tetragonal (P42/nmc) Hf0.5Zr0.5O2 with Lu on 12.5% of the cation sites and compensating vacancies on 3.12% of the O sites, stress-free, one quasi-random Hf14Zr14Lu4O62 cell by HSE06 on r2SCAN+rVV10 geometries (remark: not checked against measurements) → calculated band gap (counting any defect levels) 5.61 eV
Nd-substituted polar orthorhombic HfO$_2$ with Nd on 6.25% of cation sites and 1.56% of the O sites vacant to compensate it, stress-free, single Hf$_{30}$Nd$_2$O$_{63}$ special quasirandom structure, collective polarization reversal through the Pbcm intermediate with oxygen crossing the cation planes by HSE06 on r2SCAN+rVV10 geometries (remark: 4f levels left out) → calculated band gap (at the transition state) 4.90 eV
wurtzite-structure AlN containing 4.17 at.% gallium and 4.17 at.% yttrium relative to total cations, fully relaxed Al$_{44}$Ga$_2$Y$_2$N$_{48}$ supercell, one special quasi-random structure by LDA (remark: the same calculation in HSE06 missed its lab check) → calculated band gap (counting any defect levels) 4.01 eV
scandium- and tantalum-doped TiO$_2$ anatase (4 Sc and 4 Ta in place of titanium in 8 formula units), lowest-energy config. found, stress = 0, SG P2/c by HSE06 on r2SCAN+rVV10 geometries (remark: not checked against measurements) → calculated band gap 5.35 eV
ZrO$_2$ in the tetragonal P42/nmc structure with In replacing 6.25% of the cations, charge-balanced by vacancies on 1.56% of the O sites, ε$_{xx}$ = ε$_{yy}$ = 0% referred to the polar phase's (001) plane, this phase's own lowest-energy orientation, one SQS realization, Zr$_{30}$In$_2$O$_{63}$ by GGA-PBEsol (remark: not checked against measurements) → calculated band gap (counting any defect levels) 3.53 eV
monoclinic (P21/c) HfO2 with Fe on 6.25% of the cation sites and compensating vacancies on 1.56% of the O sites, stress-free, one quasi-random Hf30Fe2O63 cell by r²SCAN (remark: not checked against measurements) → calculated band gap (counting any defect levels) 1.95 eV
Sc-doped layered hexagonal GaN (16.7% of cation sites, layers held flat), fully relaxed Ga$_{40}$Sc$_8$N$_{48}$ supercell, one special quasi-random structure by HSE06 on r2SCAN+rVV10 geometries (remark: this method missed its lab check) → calculated band gap (counting any defect levels) 2.77 eV
Sc/Ta co-doped orthorhombic Pbcn HfO$_2$ with 3.12% Sc and 3.12% Ta on the cation sites, fully relaxed Hf$_{30}$ScTaO$_{64}$ supercell, one special quasi-random structure by LDA (remark: not checked against measurements) → calculated band gap (counting any defect levels) 4.33 eV
Mg-substituted polar orthorhombic HfO$_2$ with Mg on 3.12% of cation sites and 1.56% of the O sites vacant to compensate it, ε$_{xx}$ = ε$_{yy}$ = -1% referred to the polar phase's (001) plane, this phase's own lowest-energy orientation, one SQS realization, Hf$_{31}$MgO$_{63}$ by LDA (remark: not checked against measurements) → calculated band gap (counting any defect levels) 3.73 eV
the 180° domain wall on (010) in polar orthorhombic (Pca21) ZrO2, with the tetragonal pattern reversed and the polar layers shifted by half a cell, strained across the polar axis by 0% along a and -1.5% along b by HSE06 on r2SCAN+rVV10 geometries (remark: not checked against measurements) → calculated band gap (of a single domain, on the supercell's k-mesh) 5.50 eV, calculated band gap (with the walls, on the supercell's k-mesh) 4.95 eV, valence band edge relative to a single domain's 0.45 eV, conduction band edge relative to a single domain's -0.10 eV
rutile-type TiO$_2$ with 1 Al and 1 Ta substituted on the Ti sublattice per 8-formula-unit cell, most stable configuration found, (110)-oriented film, 0% in-plane biaxial strain, Cm symmetry by DD-PBE0 on r2SCAN+rVV10 geometries (remark: not checked against measurements; for one orientation of the dopants) → calculated band gap 3.33 eV
polar orthorhombic (Pca21) ZrO2 with Si on 6.25% of the cation sites, stress-free, one quasi-random Zr30Si2O64 cell, uniform polarization reversal with the polar and spacer layers swapping roles by HSE06 on r2SCAN+rVV10 geometries → calculated band gap (at the transition state) 5.49 eV
antipolar orthorhombic (Pbca) ZrO2 with Y on 6.25% of the cation sites and compensating vacancies on 1.56% of the O sites, with the dopants filling adjacent cation planes in turn, normal to the polar phase's c axis, fully relaxed Zr$_{30}$Y$_2$O$_{63}$ supercell by r²SCAN (remark: not checked against measurements) → calculated band gap (counting any defect levels) 3.88 eV
perovskite polymorph of LaScO$_3$, (111)-oriented film under 0% biaxial strain, Pnma phase by DD-PBE0 on r2SCAN+rVV10 geometries (remark: not checked against measurements; functionals give different space groups) → calculated band gap 6.02 eV
Sm-substituted polar orthorhombic HfO$_2$ with Sm on 6.25% of cation sites and 1.56% of the O sites vacant to compensate it, 0 GPa, one Hf$_{30}$Sm$_2$O$_{63}$ quasirandom supercell, lowest of the unconstrained ferroelectric switching paths found, 32 formula units by HSE06 on r2SCAN+rVV10 geometries (remark: 4f levels left out) → calculated band gap (at the transition state) 5.04 eV
rutile (100) TiO$_2$/SnO$_2$ SL, alternating 3 and 3 cation planes, zero stress, space group P2 by LDA (remark: not checked against measurements) → calculated band gap 2.07 eV
a parallel bilayer of MoS2 in AbA BcB stacking, under a vertical pressure of 8 GPa, sites lettered from the bottom, anions in capitals by rev-vdW-DF2 with spin-orbit coupling (remark: not checked against measurements) → calculated band gap 0.65 eV
Y,Ti-codoped polar orthorhombic (Pca2_1) ZrO$_2$ with Y on 6.25% and Ti on 3.12% of the cation sites and compensating vacancies on 1.56% of the O sites, zero pressure, single Zr$_{29}$Y$_2$TiO$_{63}$ SQS realization, uniform (no nucleation or domain walls) switching through the tetragonal phase by HSE06 on r2SCAN+rVV10 geometries → calculated band gap (at the transition state) 4.49 eV
sphalerite-structure Al$_{0.67}$Sc$_{0.33}$N:Lu (16.7 at.% of cations), fully relaxed Al$_{24}$Sc$_{16}$Lu$_8$N$_{48}$ supercell, one special quasi-random structure by r2SCAN+rVV10 (remark: the same calculation in HSE06 missed its lab check) → calculated band gap (counting any defect levels) 2.87 eV
ZrO$_2$ with the monoclinic P21/c structure and 6.25% cationic substitution by Ce, ε$_{xx}$ = ε$_{yy}$ = +1% referred to the polar phase's (111) plane, this phase's own lowest-energy orientation, one SQS realization, Zr$_{30}$Ce$_2$O$_{64}$ by r²SCAN (remark: not checked against measurements) → calculated band gap (counting any defect levels) 2.61 eV
Hf$_{0.5}$Zr$_{0.5}$O$_2$ in the tetragonal P42/nmc structure with Sc replacing 6.25% of the cations, charge-balanced by vacancies on 1.56% of the O sites, ε$_{xx}$ = ε$_{yy}$ = +3% referred to the polar phase's (111) plane, this phase's own lowest-energy orientation, one SQS realization, Hf$_{15}$Zr$_{15}$Sc$_2$O$_{63}$ by GGA-PBEsol (remark: not checked against measurements; the tetragonal cell is distorted, and is tetragonal only on average) → calculated band gap (counting any defect levels) 3.89 eV
zinc blende GaN doped with Ge on 18.8% of cation sites, charge-compensated by cation vacancies on 6.25% of cation sites, fully relaxed Ga$_{36}$Ge$_9$N$_{48}$ supercell, one special quasi-random structure by HSE06 on r2SCAN+rVV10 geometries (remark: this method missed its lab check) → calculated band gap (counting any defect levels) 2.05 eV
HfO$_2$ with the monoclinic P21/c structure and 3.12% cationic substitution by Si, fully relaxed Hf$_{31}$SiO$_{64}$ supercell, one special quasi-random structure by r2SCAN+rVV10 (remark: not checked against measurements) → calculated band gap (counting any defect levels) 4.52 eV
P21/c-Hf$_{0.5}$Zr$_{0.5}$O$_2$, ε$_{xx}$ = ε$_{yy}$ = +2% referred to the polar phase's (101) plane, this phase's own lowest-energy orientation, one SQS realization, Hf$_{16}$Zr$_{16}$O$_{64}$ by r2SCAN+rVV10 (remark: not checked against measurements) → calculated band gap 4.66 eV
Ce-alloyed polar Pca2₁ HfO$_2$ with Ce on 6.25% of cation sites, (111) epitaxial film, biaxial strain of 0%, alloy modelled by one Hf$_{30}$Ce$_2$O$_{64}$ SQS, spatially uniform switching via a tetragonal structure by HSE06 on r2SCAN+rVV10 geometries → calculated band gap (at the transition state) 4.20 eV
rocksalt-structured GaN with 16.7% of its cation sites taken by Mg and 16.7% by Si, fully relaxed Ga$_{32}$Mg$_8$Si$_8$N$_{48}$ supercell, one special quasi-random structure by LDA (remark: the same calculation in HSE06 missed its lab check) → calculated band gap (counting any defect levels) 1.37 eV
Lu/Ta co-substituted Pca2₁ HfO$_2$ (Lu on 12.5% of cation sites, Ta on 12.5% of cation sites), stress-free, one SQS (Hf$_{24}$Lu$_4$Ta$_4$O$_{64}$), homogeneous switching, polar layers become spacers and spacers become polar by HSE06 on r2SCAN+rVV10 geometries (remark: another path to the same state is lower) → calculated band gap (at the transition state) 5.74 eV
Sc-substituted wurtzite GaN (50% cation-site substitution), (0001) film, ε$_{xx}$ = ε$_{yy}$ = -1%, single SQS cell (Ga$_{24}$Sc$_{24}$N$_{48}$) by HSE06 on r2SCAN+rVV10 geometries (remark: this method missed its lab check) → calculated band gap (counting any defect levels) 4.01 eV
antipolar orthorhombic (Pbca) Hf0.5Zr0.5O2 with Gd on 6.25% of the cation sites and compensating vacancies on 1.56% of the O sites, clamped to the polar phase's (111) plane at +2% biaxial strain, in its own lowest orientation, one quasi-random Hf15Zr15Gd2O63 cell by r²SCAN (remark: not checked against measurements; 4f levels left out) → calculated band gap (counting any defect levels) 4.25 eV
wurtzite-type GaN, (0001) film, +2% epitaxial strain by G0W0@r2SCAN on r2SCAN+rVV10 geometries (remark: the same calculation in HSE06 missed its lab check) → calculated band gap 3.29 eV
perovskite polymorph of KNbO$_3$, (001)-oriented film under 0% biaxial strain, space group R3m by LDA (remark: not checked against measurements) → calculated band gap 1.92 eV
tetragonal (P42/nmc) Hf0.5Zr0.5O2 with Sb on 6.25% of the cation sites and compensating vacancies on 1.56% of the O sites, stress-free, one quasi-random Hf15Zr15Sb2O63 cell by LDA (remark: not checked against measurements; the tetragonal cell is distorted, and is tetragonal only on average) → calculated band gap (counting any defect levels) 2.82 eV